First-principles data

Compound  Space group  Case  Theory  Remark  m<sub>e</sub>* [m₀]
In<sub>4</sub>SSe<sub>5</sub>  -  two-dimensional (2D) nanosheet  GGA-PBE  doubtful  0.26
CdZn<sub>3</sub>S<sub>4</sub>  P3m1, No. 156  ε_[1-100] = +2.4%, uniaxial  GGA-PBEsol  -  0.15
SnSiO<sub>4</sub>  Pc, No. 7  -  GGA-PBEsol  -  0.58
Ge<sub>5</sub>SiN<sub>8</sub>  Pm, No. 6  -  GGA-PBEsol  -  0.29
H<sub>4</sub>MnO<sub>2</sub>BrCl  Cm, No. 8  -  PBE+U  -  0.39
WTe<sub>2</sub>  -  two-dimensional (2D) nanosheet, uniaxial ε = -1.5% along the shortest lattice translation  GGA-PBEsol  doubtful  0.45
MgZnGe<sub>2</sub>O<sub>6</sub>  R3, No. 146  -  GGA-PBE  -  0.28
YScInN<sub>3</sub>  P3m1, No. 156  [11-20], [0001] shear strain component = +3.6%  LDA  doubtful  0.48